r²SCAN predicts that a two-dimensional crystal of copper niobium selenide CuNb2Se6 has a density of states within about 0.4 eV of the Fermi energy of 0.347 states/eV per atom.

HSEsol gives orthorhombic titanium vanadium carbide Ti3VC3 (Cmcm, No. 63) a density of states within about 0.4 eV of the Fermi energy of 0.305 states/eV per atom.

MVS gives cubic hafnium gold nitride Hf3AuN (Pm-3m, No. 221) a density of states within about 0.4 eV of the Fermi energy of 0.481 states/eV per atom.

HISS predicts that hexagonal hafnium zirconium gallium antimonide Hf3Zr3GaSb2 (P-62m, No. 189) has a density of states within about 0.4 eV of the Fermi energy of 0.285 states/eV per atom.

r²SCAN predicts that a neutral O_i center in monoclinic intermetallic CoNi2Cu5 (Pm, No. 6) (calculated in a cell of 32 atoms) has a density of states within about 0.4 eV of the Fermi energy of 0.638 states/eV per atom, a spin polarisation near the Fermi level of -50.31 %, a M_tot per cell of 11.66 Bohr magnetons and a largest atomic spin magnetic moment of 2.015 Bohr magnetons.

GGA-PBEsol gives a neutral V_Pb center in orthorhombic calcium platinum lead oxide CaPtPb2O6 (Cmmm, No. 65) (calculated in a cell of 30 atoms) a density of states within about 0.4 eV of the Fermi energy of 0.545 states/eV per atom.

GGA-PBEsol gives Hf substituting for Ta in Ta2W2MoN5 (P-6m2) (1 in 8) (remark: doubtful: the cells may differ in a second way, such as a distortion that only some of them made, so their differences needn't come from the stated change) a density of states within about 0.4 eV of the Fermi energy of 0.314 states/eV per atom.

GGA-PBEsol predicts that L11 PtCu (R-3m, No. 166) has a density of states within about 0.4 eV of the Fermi energy of 0.539 states/eV per atom.

r²SCAN gives a neutral V_Sn center (site 1 of 3) in tetragonal intermetallic Sr2CaZn3Sn4 (P-4m2, No. 115) (calculated in a cell of 30 atoms) a density of states within about 0.4 eV of the Fermi energy of 0.264 states/eV per atom.

optB88-vdW predicts that Cd substituting for Cu in La4CuZn (P4/mmm) (1 in 4) has a density of states within about 0.4 eV of the Fermi energy of 1.296 states/eV per atom.

vdW-DF-cx gives a neutral V_Ni center (next to 3 P) in hexagonal La2Ni2AsP (P-6m2, No. 187) (calculated in a cell of 24 atoms) a density of states within about 0.4 eV of the Fermi energy of 0.563 states/eV per atom.

r2SCAN+SOC predicts that a neutral Zn_Se center in tetragonal copper zinc aluminum selenide Cu2ZnAlSe4 (I-42m, No. 121) (calculated in a cell of 32 atoms) has a density of states within about 0.4 eV of the Fermi energy of 0.394 states/eV per atom.